Calculated properties

| Compound | Space group | Case | Functional | Remark | Result |
|---|---|---|---|---|---|
| Ti5RhPd4 | P4/mmm | - | hybrid DFT (HSE06) | - | electronic DOS in a window of about ±0.2 eV centered on the Fermi energy 0.920 states/eV per atom |
| Pt4Cu5 | I4/mmm | (001) surface, 3.8 Å film | WC | - | electronic DOS in a window of about ±0.2 eV centered on the Fermi energy 0.967 states/eV per atom |
| intermetallic Cu$_2$Al | - | (001)-oriented film, approximately 8 Å in thickness, {0001}-oriented in the parent hexagonal frame, tin in place of the outermost aluminum | hybrid DFT (HSE06) | - | electronic DOS in a window of about ±0.2 eV centered on the Fermi energy 0.279 states/eV per atom |
| UAsTe | P4/nmm | (100) facet, 6.1 Å thick film | DFT (r2SCAN) | doubtful: the cell isn't fully relaxed | electronic DOS in a window of about ±0.2 eV centered on the Fermi energy 0.709 states/eV per atom; near-E$_F$ spin polarization 75.56 %; maximum local spin moment 2.597 μ_B |
| intermetallic NiCu | - | (001)-oriented film, ~8 Å thick ({10-11} of the parent hexagonal lattice), outermost Cu replaced by Ag | DFT-PBEsol | - | electronic DOS in a window of about ±0.2 eV centered on the Fermi energy 1.235 states/eV per atom; near-E$_F$ spin polarization -44.41 %; maximum local spin moment 0.332 μ_B |
| intermetallic Fe$_2$CoNi$_2$ | R-3m | (10-11) facet, 8.6 Å thick film | DFT (r2SCAN) | - | electronic DOS in a window of about ±0.2 eV centered on the Fermi energy 0.729 states/eV per atom; near-E$_F$ spin polarization -62.09 %; maximum local spin moment 3.147 μ_B |
| iridium rhodium zinc silicide (IrRhZnSi) | F-43m | - | DFT (LDA) | - | electronic DOS in a window of about ±0.2 eV centered on the Fermi energy 0.467 states/eV per atom; average Fermi velocity 3.988 10⁵ m/s |
| intermetallic SmZn$_2$Al$_2$ | I4/mmm | (100) facet, 4.1 Å thick film | DFT-PBEsol | not the ground state | electronic DOS in a window of about ±0.2 eV centered on the Fermi energy 2.619 states/eV per atom; near-E$_F$ spin polarization 67.11 %; maximum local spin moment 5.697 μ_B |
| intermetallic Pt$_5$Al | P4/mmm | (101) facet, 10.8 Å thick film | hybrid DFT (HSE06) | - | electronic DOS in a window of about ±0.2 eV centered on the Fermi energy 0.588 states/eV per atom |
| intermetallic MnFe$_3$Co | Imm2 | (110) facet, 4.0 Å thick film | hybrid DFT (HSE06) | - | electronic DOS in a window of about ±0.2 eV centered on the Fermi energy 0.321 states/eV per atom; near-E$_F$ spin polarization -11.82 %; maximum local spin moment 3.870 μ_B |
| intermetallic W$_2$Mo | I4/mmm | (100) facet, 11.0 Å thick film | hybrid DFT (HSE06) | - | electronic DOS in a window of about ±0.2 eV centered on the Fermi energy 0.721 states/eV per atom |
| intermetallic Ni$_2$CuAl$_4$ | R-3m | (11-20) facet, 8.1 Å thick film | DFT (r2SCAN) | - | electronic DOS in a window of about ±0.2 eV centered on the Fermi energy 0.450 states/eV per atom |
| Fe$_2$La$_3$B$_2$N$_3$ | I4/mmm | (100) facet, 5.5 Å thick film | DFT (LDA) | - | electronic DOS in a window of about ±0.2 eV centered on the Fermi energy 0.525 states/eV per atom; near-E$_F$ spin polarization -26.08 %; maximum local spin moment 2.683 μ_B |
| intermetallic NbNi$_2$Al$_3$ | P4/mmm | - | TM | - | electronic DOS in a window of about ±0.2 eV centered on the Fermi energy 0.406 states/eV per atom |
| La2BiTe | R-3m | - | optB88-vdW | - | electronic DOS in a window of about ±0.2 eV centered on the Fermi energy 0.448 states/eV per atom; average Fermi velocity 6.247 10⁵ m/s |
| scandium tin nitride (Sc$_2$SnN) | P6$_3$/mmc | (11-20) facet, 8.2 Å thick film | hybrid DFT (HSE06) | - | electronic DOS in a window of about ±0.2 eV centered on the Fermi energy 0.474 states/eV per atom |
| brannerite (Ti$_2$UO$_6$) | - | - | DFT-PBEsol | doubtful | electronic DOS in a window of about ±0.2 eV centered on the Fermi energy 0.864 states/eV per atom; near-E$_F$ spin polarization 96.15 % |
| Sc2N | I41/amd | (001) surface, 11.8 Å film | DFT (LDA) | - | electronic DOS in a window of about ±0.2 eV centered on the Fermi energy 0.990 states/eV per atom |
| Ti2Ta2C3 | C2/m | (001) surface, 15.5 Å film | DFT (r2SCAN) | - | electronic DOS in a window of about ±0.2 eV centered on the Fermi energy 0.453 states/eV per atom |
| Ni2SnSb | P-6m2 | (11-20) surface, 7.8 Å film | DFT-PBEsol | - | electronic DOS in a window of about ±0.2 eV centered on the Fermi energy 0.729 states/eV per atom |
| Nb4N5 | I4/m | - | WC | - | electronic DOS in a window of about ±0.2 eV centered on the Fermi energy 0.217 states/eV per atom |
| K2NiF4-type CoK$_2$F$_4$ | - | - | DFT (r2SCAN) | - | electronic DOS in a window of about ±0.2 eV centered on the Fermi energy 0.567 states/eV per atom; near-E$_F$ spin polarization -100 %; maximum local spin moment 2.747 μ_B |
| intermetallic Ti$_3$PdNi$_2$ | P4/mmm | (110) facet, 7.9 Å thick film | vdW-DF2 | - | electronic DOS in a window of about ±0.2 eV centered on the Fermi energy 1.289 states/eV per atom |
| intermetallic Ca$_3$Mg$_4$La | P4/mmm | (110) facet, 5.5 Å thick film | hybrid DFT (HSE06) | doubtful | electronic DOS in a window of about ±0.2 eV centered on the Fermi energy 0.655 states/eV per atom |
| HfRh6Al5 | Cmmm | (010) surface, 18.9 Å film | hybrid DFT (HSE06) | - | electronic DOS in a window of about ±0.2 eV centered on the Fermi energy 0.329 states/eV per atom |
| PdRhLaSbAs | - | (100)-oriented film, thickness ≈ 9 Å, indices referred to the ordered cell | DFT-PBEsol | - | electronic DOS in a window of about ±0.2 eV centered on the Fermi energy 0.620 states/eV per atom |
| intermetallic CaPtZn$_3$ | Cmcm | (110) facet, 10.3 Å thick film | DFT-PBEsol | - | electronic DOS in a window of about ±0.2 eV centered on the Fermi energy 0.398 states/eV per atom |
| intermetallic Au$_2$Ag$_3$In$_2$ | C2/m | (100) facet, 9.6 Å thick film | DFT-PBEsol | - | electronic DOS in a window of about ±0.2 eV centered on the Fermi energy 0.318 states/eV per atom |
| Pt$_2$TaSSe$_5$ | Cm | - | SG4 | - | electronic DOS in a window of about ±0.2 eV centered on the Fermi energy 0.439 states/eV per atom |
| intermetallic Au$_4$CuGa | Cmmm | (010) facet, 16.3 Å thick film | hybrid DFT (HSE06) | - | electronic DOS in a window of about ±0.2 eV centered on the Fermi energy 0.225 states/eV per atom |
| titanium palladium nitride (Ti$_2$PdN) | P6$_3$/mmc | (11-20) facet, 4.4 Å thick film | r2SCAN+D3(BJ)-ATM | - | electronic DOS in a window of about ±0.2 eV centered on the Fermi energy 0.755 states/eV per atom |
| intermetallic CrFe$_2$Pd$_8$ | C2/m | (001) facet, 11.6 Å thick film | DFT (r2SCAN) | not the ground state | electronic DOS in a window of about ±0.2 eV centered on the Fermi energy 0.799 states/eV per atom; near-E$_F$ spin polarization -6.34 %; maximum local spin moment 3.601 μ_B |